Computed values

Within BLYP, Ta<sub>3</sub>MgC (Pm-3m) (remark: doubtful: it includes the strain energy of another functional's geometry) is found to have an E<sub>form</sub> of -0.1 eV atom⁻¹.
tricopper silicide (P4/mmm) was studied in MACE-MPA-0 (machine-learned potential), where its E<sub>form</sub> equals 0.0 eV atom⁻¹. In experiments on Cu3Si (phase not stated), the formation enthalpy is -13.6 kJ/mol, or -0.0352 eV/atom.
Within DFT (PBEsol), Ti6LiZn2Sn3 (C2/m) is found to have an E<sub>form</sub> of -0.3 eV atom⁻¹.
Cd<sub>2</sub>SeTe (I-42d) was studied in SevenNet-0 (machine-learned potential), where its E<sub>form</sub> equals -0.6 eV atom⁻¹.
Within hybrid DFT (HSE06), Ta<sub>3</sub>TiC<sub>2</sub> (P3m1) is found to have an E<sub>form</sub> of -0.8 eV atom⁻¹.
Within DFT (r2SCAN), Na2HPS4 (Cm) is found to have an E<sub>form</sub> of -0.8 eV atom⁻¹.
Within optB88-vdW, lithium tetraiodozincate (Cmmm) is found to have an E<sub>form</sub> of -1.2 eV atom⁻¹.
Within hybrid DFT (HSE06), LaFeF6 (Fm-3m) is found to have an E<sub>form</sub> of -3.5 eV atom⁻¹.
Within r²SCAN+SOC, Pb<sub>2</sub>SnCa<sub>3</sub>Se<sub>6</sub> (C2/m) is found to have an E<sub>form</sub> of -1.4 eV atom⁻¹.
Within optB86b-vdW, Ti2AlC MAX phase (P63/mmc) is found to have an E<sub>form</sub> of -0.8 eV atom⁻¹.
ZnSiAs2 (R3m) was studied in DFT (r2SCAN), where its E<sub>form</sub> equals -0.2 eV atom⁻¹. In experiments on ZnSiAs2 (I-42d), the formation enthalpy is -92.9 kJ/mol.
BiAg<sub>2</sub>NaBr<sub>4</sub>Cl<sub>2</sub> (P1) was studied in DFT (r2SCAN), where its E<sub>form</sub> equals -1.0 eV atom⁻¹.
Within r²SCAN+D4, La<sub>6</sub>AsPSe<sub>4</sub> (C2/m) (remark: doubtful: it includes the strain energy of another functional's geometry) is found to have an E<sub>form</sub> of -2.2 eV atom⁻¹.
Within DFT (PBEsol), InB4P5 (R3m) is found to have an E<sub>form</sub> of -0.2 eV atom⁻¹.
Ga<sub>4</sub>In<sub>2</sub>SbP<sub>5</sub> (Cm) was studied in DFT (LDA) (remark: doubtful: it includes the strain energy of another functional's geometry), where its E<sub>form</sub> equals -0.3 eV atom⁻¹.
Within WC, CrRbTeS (Cm) (remark: doubtful: it includes the strain energy of another functional's geometry) is found to have an E<sub>form</sub> of -0.8 eV atom⁻¹.
NbTa<sub>4</sub>N<sub>5</sub> (P-6m2) was studied in DFT (LDA), where its E<sub>form</sub> equals -1.6 eV atom⁻¹.
Within DFT (LDA), AlInSc<sub>2</sub>N<sub>4</sub> (C2/m) (remark: doubtful: it includes the strain energy of another functional's geometry) is found to have an E<sub>form</sub> of -1.7 eV atom⁻¹.
Pb<sub>4</sub>SnGe<sub>5</sub> (R3m) was studied in r²SCAN+rVV10 (remark: doubtful: it includes the strain energy of another functional's geometry), where its E<sub>form</sub> equals 0.2 eV atom⁻¹.
Within hybrid DFT (HSE06), CoPt2Cu3 (Cmcm) (remark: doubtful) is found to have an E<sub>form</sub> of -0.2 eV atom⁻¹.
Within DFT (PBEsol), Li2GeS3 (Imm2) is found to have an E<sub>form</sub> of -0.9 eV atom⁻¹.
Within DFT (PBEsol), ZrPdAl2 (Cmcm) is found to have an E<sub>form</sub> of -0.7 eV atom⁻¹.
RhKSe<sub>2</sub> (R-3m) was studied in hybrid DFT (HSE06), where its E<sub>form</sub> equals -0.9 eV atom⁻¹.
Pb<sub>3</sub>Mg<sub>2</sub>S<sub>5</sub> (R-3m) was studied in hybrid DFT (HSE06), where its E<sub>form</sub> equals -0.9 eV atom⁻¹.
Ac<sub>3</sub>O<sub>4</sub>Br (P4/mmm) was studied in MACE-MPA-0 (machine-learned potential), where its E<sub>form</sub> equals -3.4 eV atom⁻¹.
Within RPA@r²SCAN, lithium metaaluminate (P3m1) (remark: doubtful: it includes the strain energy of another functional's geometry) is found to have an E<sub>form</sub> of -3.0 eV atom⁻¹. Measurements on LiAlO2 (phase not stated) find a formation enthalpy of -1190 kJ/mol (298 K).
tantalum trialuminide (P6<sub>3</sub>/mmc) was studied in hybrid DFT (HSE06), where its E<sub>form</sub> equals -0.2 eV atom⁻¹. In the lab, TaAl3 (I4/mmm) shows a formation enthalpy of -26.1 kcal/mol (298 K).
Ga<sub>3</sub>In<sub>3</sub>Sb<sub>2</sub>As<sub>2</sub>P<sub>2</sub> (Cm) was studied in DFT (r2SCAN), where its E<sub>form</sub> equals -0.3 eV atom⁻¹.
Cd6S3Se2Te (C2/m) was studied in SCAN (remark: doubtful: it includes the strain energy of another functional's geometry), where its E<sub>form</sub> equals -0.6 eV atom⁻¹.
Within DFT (PBEsol), Ga<sub>2</sub>IrRu<sub>3</sub>Ca<sub>4</sub>Si<sub>2</sub> (Fmm2) is found to have an E<sub>form</sub> of -0.6 eV atom⁻¹.
Within MS2, In2TeSeH2 (P-6m2) (remark: doubtful: it includes the strain energy of another functional's geometry) is found to have an E<sub>form</sub> of 0.2 eV atom⁻¹.
TiHfTe<sub>6</sub> (Pm) was studied in DFT (LDA), where its E<sub>form</sub> equals -0.6 eV atom⁻¹.